When Sc₈P₃I₃ (C2/m, no. 12) is calculated with vdW-DF2 (remark: doubtful: it includes the strain energy of another functional's geometry), the formation energy per atom is -0.8 eV/atom.

When VSi (Cmmm, no. 65) is calculated with r²SCAN, the atomic volume is 13 Å³/atom.

When MoFeB8 (C2/m) is calculated with GGA-PBE, the length of lattice vector a is 7.359 Å, the b-axis lattice constant is 3.006 Å, the c is 7.281 Å, the mass density is 4.967 g/cm^3, the average nearest-neighbor distance ⟨d_NN⟩ is 1.808 Å and the lattice parameter β (conventional cell) is 98.44 °.

We ran LDA on Sc2CuS3Se (P-6m2) (-0.75% uniaxial strain along [11-20]) and found that its DOS within ~0.2 eV of E_F is 0.349 states/eV per atom, its spin polarisation of the electronic states near the Fermi level is -31.58 %, its highest spin moment of any atom is 0.228 μB and its longitudinal stress in uniaxial tension (+) or compression (−) is -0.806 GPa.

We ran HSE06@PBE on Ge2SbAsTe5 (P3m1) (+1.6% biaxial strain in the (0001) plane, other dimensions held) and found that its calculated E_g is 0.5 eV.

We ran GGA-PBEsol on ordered Cd₀.₅Hg₀.₅Se (Cm, no. 8) and found that its atomic volume is 28 Å³/atom.

We ran PBE+U on Pb₂FeO₃F (P4/nmm, no. 129) and found that its atomic volume is 15 Å³/atom.

We ran r2SCAN+D3(BJ) on cubic perovskite RbZnF3 (Pm-3m) (+1.5% biaxial strain in the (111) plane) and found that its effective mass of electrons is 0.44 m_e.

When IrNi₃ (R3̄m, no. 166) is calculated with SevenNet-0 (machine-learned potential), the formation energy per atom is 0.1 eV/atom.

When Cs₂Sn₂Cl₃Br₃ (P4̄m2, no. 115) is calculated with GGA-PBE, the lowest optical phonon frequency at Γ (imaginary shown as negative) is -99.33 cm⁻¹.

When RuNbO₄ (Cmmm, no. 65) is calculated with GGA-PBEsol, the mass density is 6.471 g/cm^3, the average nearest-neighbor distance ⟨d_NN⟩ is 1.996 Å, the length of lattice vector a is 6.491 Å, the b-axis lattice constant is 6.594 Å, the c is 3.093 Å and the mean distance d_avg of the 6 nearest atoms from the Ru site is 1.996 Å.

When ordered Si₀.₅Sn₀.₅ (P6₃mc, no. 186) (-0.5% (0001) biaxial strain) is calculated with LDA, the lowest optical phonon frequency at Γ (imaginary shown as negative) is 44.02 cm⁻¹.